DFT (LDA) predicts that Cd substituting for In (site 1 of 4) in In4NPAs2 [Pm] (1 in 16) has a calculated HOMO-LUMO gap of 0.000 eV.
PBEsol+SOC predicts that neodymium oxysulphide (11-20) [P-3m1] (3.9 Å thin film) has a magnetic moment of 1.18 μ_B/atom.
DFT-PBEsol predicts that a tin dopant on an indium site in Mg6In2N [P4/mmm] (1 of 8 replaced) has a substitutional energy of -0.31 eV.
vdW-DF-cx gives SrNi4In2 (100) [I4/mcm] (7.8 Å thin film) (remark: doubtful: it includes the strain energy of another functional's geometry) a surface energy σ of 1.55 J/m².
r2SCAN+SOC predicts that P substituting for Si (site 1 of 4) in TiSi4TaC6 [P3m1] (1 in 16) has a N(E) within ~0.4 eV of EF of 0.161 states/eV per atom.
optB88-vdW predicts that an arsenic dopant on a sulfur site (site 2 of 3) in NbW2S3Te3 [Cm] (1 of 9 replaced) (remark: doubtful: it includes the strain energy of another functional's geometry) has a substitutional energy of 1.92 eV.
DFT-HSE06 gives HfPt6Ga [P4/mmm] a N(E) within ~0.4 eV of EF of 0.400 states/eV per atom.
mBJ predicts that SrPb4Se5 [Immm] has a calculated band gap Eg of 1.49 eV.
DFT-PBEsol predicts that Zn3Ga2Ge3N8 [P-4] has an incompressibility of 182 GPa.
DFT-PBEsol predicts that In2GaAs2Sb [P-3m1] (remark: without LO-TO splitting) has a maximum zone-center phonon frequency (no LO-TO splitting) of 148 cm^-1.
DFT-PBEsol gives Fe2MoMn [Immm] a lattice parameter a of 4.069 Å, a lattice constant b of 4.071 Å, a cell parameter along the c axis of 5.760 Å, a crystal density of 9.140 g/cm^3, a mean NN distance of 2.492 Å and a mean separation ⟨d⟩ between molybdenum and its 8 closest neighbors of 2.493 Å.
DFT-PBEsol gives Y4ScSe7 [Cm] a N(E) within ~0.4 eV of EF of 0.236 states/eV per atom.